Calculated properties

Formula; System; Theory; Remark; Result
glassy Al3O3N; reaction Al-N + H2O → Al-OH + H-N of one molecule with one Al-N bond, at one 1.82 Å bond picked as typical, with the attacked Al bonded to 2 O and 2 N, and the leaving N to 4 Al at angles of 106°, 115° and 127° to the bond; r2SCAN on r2SCAN+rVV10 geometries; "not checked against measurements; a learned potential made the glass; other bonds change too; the search is unsure in glasses with a metal"; reactant complex energy with respect to the isolated molecule and the empty glass 0.55 eV
amorphous InGaZnO4 with 6.9 OH per nm²; etch step *Zn + *OH + HF(g) + H2O(g) → *Zn-F + H2O(g) + H2O(g) (HF turning OH into H2O, with H2O as the proton's relay, with its F going to Zn), 1.16 nm² cell; rev-vdW-DF2//r2SCAN+rVV10; "not checked against measurements; one patch of a glass that a learned potential made; the surface is metastable, as it has a lower form"; "combined adsorption energy of the two reactant molecules before reaction (negative = exothermic) -1.75 eV; reaction energy ΔE = E(separated products) − E(separated reactants) 0.71 eV; overall reaction energy at the most favorable site found, separated reactants to separated products -0.27 eV; energy of reaction from the isolated reactants to the adsorbed products, without desorption -1.51 eV"